formula & symmetry & functional & result \\
\hline
Tl2Mn(SeO4)2·6H2O & P21/c & r2SCAN+U & magnetic moment on the manganese atom 4.27 μ_B \\
TlAlPo2 & I4/mcm, #140 & r2SCAN+rVV10 & electron effective mass for density of states calculations 0.33 mₑ; effective density of states in the conduction band at room temperature 4.8e+18 per cm³; energy of the next conduction band above the lowest one 1.52 eV; mh 0.48 mₑ; density-of-states mass md* for holes 0.93 mₑ; effective density of states at the valence band edge at room temperature 2.3e+19 per cm³ \\
BaSr2Pt9 & R-3m, #166 & DFT (r2SCAN) & Ba 5d partial density of states at the Fermi level per eV per Ba atom 0.15; Sr 4d partial density of states at the Fermi level per eV per Sr atom 0.11; Pt 5d partial density of states at the Fermi level per eV per Pt atom 0.54 \\
BeC4O4·4H2O & Cmcm, #63 & r2SCAN+rVV10 & shortest H–O distance 0.99 Å; C–C nearest-neighbor distance 1.21 Å; shortest C–O distance 1.26 Å; shortest Be–O distance 1.61 Å \\